Calculated properties

[HISS] O vacancy near the interface of Hf₀.₅Zr₀.₅O₂/SiO₂ on the Si(001) substrate, 2.3 Å into the amorphous SiO2 from interface 3, the second interface of SiO2 with Hf0.5Zr0.5O2, at a site bonded to 2 Si (remark: one site in one model; a metastable level in HSE06; includes a wider rearrangement of the stack; not converged with the cell's size; the same calculation in HSE06 missed its lab check): Fermi energy relative to the Si VBM at which charge states +2 and +1 are equally stable = 1.20 eV
[HISS] a Si dangling bond (backed by three O) near the interface of SiO2 on Si(110) (model 2), 3.5 Å into the amorphous SiO2 from interface 1 (remark: one site in one model; one charge is only metastable; the same calculation in HSE06 missed its lab check): Fermi energy relative to the Si VBM at which charge states 0 and -1 are equally stable = 2.38 eV
[TASK] oxygen vacancy near the Si₄O₅N₂/Si(001) interface, 2.7 Å deep in the a-Si₄O₅N₂ layer measured from interface 2, bonded to 2 Si (remark: one site in one model; one charge is only metastable; a lower state of another sort isn't counted; the same calculation in HSE06 missed its lab check): Fermi energy relative to the Si VBM at which charge states +2 and +1 are equally stable = -0.81 eV, Fermi energy relative to the Si VBM at which charge states +2 and 0 are equally stable = -0.93 eV
[TASK] H interstitial close to the Si(001)/Si₃N₄ interface, 4.3 Å from interface 2 in a-Si₃N₄, bonded to 1 N for q = +1 and to 1 Si for q = -1 (remark: one site in one model; the same calculation in HSE06 missed its lab check): Fermi energy relative to the Si VBM at which charge states +1 and -1 are equally stable = 0.70 eV
[TASK] threefold-coordinated Si atom bonded to two Si and one O, close to the HfSiO₄/Si(001) interface, interface 2 (lower Si(001) face in contact with HfSiO₄), 0.6 Å into the Si (remark: one site in one model; the same calculation in HSE06 failed its lab check): Fermi energy relative to the Si VBM at which charge states +1 and 0 are equally stable = 0.12 eV
[HISS] H interstitial close to the Si(001)/HfO₂ interface, 0.9 Å into the Si from interface 1, the upper (001) face of Si against HfO2, bonded to 1 O at charge +1, bonded to 1 Si at charge -1 (remark: one site in one model; one charge is only metastable; the same calculation in HSE06 missed its lab check): Fermi energy relative to the Si VBM at which charge states 0 and -1 are equally stable = -0.02 eV
[HSE06 hybrid DFT] Ge vacancy near the interface of pseudomorphic Si₀.₇₅Ge₀.₂₅ on Si(001), 7.6 angstroms inside the Si₀.₇₅Ge₀.₂₅ from interface 1, at a site with 2 Ge and 2 Si bonds (remark: one site in one model; one charge is only metastable; this method missed its lab check): Fermi energy relative to the Si VBM at which charge states +1 and 0 are equally stable = 0.15 eV, thermodynamic transition level (+1/0), energy below the conduction band minimum of Si = 0.97 eV
[r2SCAN meta-GGA] H_i near the interfaces of ZrO₂ with a SiO₂ interlayer on Si(001), upper (001) Si/SiO₂ face, interface 1, 6.5 Å into Si, bonded to 2 Si (charge +1) or 1 Si (charge -1) (remark: one site in one model; a metastable level in HSE06; the same calculation in HSE06 missed its lab check): Fermi energy relative to the Si VBM at which charge states 0 and -1 are equally stable = 0.53 eV
[HISS] near-interface N-Si2 dangling bond in the Si₂N₂O/Si(001) system, 4.7 Å into the a-Si₂N₂O from interface 2 (remark: one site in one model; one charge is only metastable; the same calculation in HSE06 missed its lab check): Fermi energy relative to the Si VBM at which charge states 0 and -1 are equally stable = -0.08 eV
[TASK] oxygen vacancy near the Al₂O₃/Si(001) interface, defect 6.7 Å deep in amorphous Al₂O₃ from its interface (no. 1) with the top surface of (001)-oriented Si, at a site bound to 3 Al (remark: one site in one model; a metastable level in HSE06; includes a wider rearrangement of the stack; not converged with the cell's size; the same calculation in HSE06 missed its lab check): Fermi energy relative to the Si VBM at which charge states +1 and 0 are equally stable = 0.50 eV
[HSE06 hybrid DFT] Ge vacancy near the interface of pseudomorphic Si₀.₅Ge₀.₅ on Si(001), 4.9 angstroms inside the Si₀.₅Ge₀.₅ from interface 1, at a site with 2 Ge and 2 Si bonds (remark: one site in one model; this method missed its lab check): Fermi energy relative to the Si VBM at which charge states -1 and -2 are equally stable = 1.04 eV, thermodynamic transition level (-1/-2), energy below the conduction band minimum of Si = 0.09 eV